DFT results

[r2SCAN meta-GGA] a-InGaZnO4 cooled at a rate of 270 × 10¹² K/s, In atom (bonded to 5 O; to 6 O without the defect; 2.58 Å from the defect) at an O vacancy (charge +2; the missing O was bonded to 1 In and 3 Zn; nearest metals Zn at 1.9 Å, Zn at 2.1 Å, In at 2.6 Å, Zn at 2.9 Å and Ga at 3.3 Å) (remark: such values missed their lab check, which had only other elements; a learned potential made the glass; includes a lasting rearrangement of the glass): C_Q(¹¹⁵In) = 186 MHz, EFG asymmetry parameter η = 0.59